Simulation summary

At the LC-ωPBE level, a neutral carbon vacancy defect (Vac_C) (site 2 of 2) in cubic Si8C7Ge (#216) (64-atom host supercell) (remark: doubtful) shows a cell spin magnetic moment of 0.000 μ_B. At the r2SCAN+rVV10 level, a sulfur substitutional on selenium (S_Se) (site 1 of 2) in rhombohedral NiPd3Se6 (#146) (1 out of 24) (remark: doubtful) shows a DOS within ~0.4 eV of E_F of 0.474 states/eV per atom. According to DFT-LDA, the neutral arsenic self-interstitial (As_i) in orthorhombic GaInAsSb (#25) (24-atom host supercell) has a calculated E_LUMO − E_HOMO of 0.000 eV. According to hybrid DFT (HSE06), the anticotunnite Li2O (001) surface (14.6 Å thick film) has a mean nearest-neighbour (NN) spacing of 1.901 angstrom, a z_max − z_min of the slab's atomic positions of 13.52 angstrom and a shortest interatomic distance of 1.821 angstrom.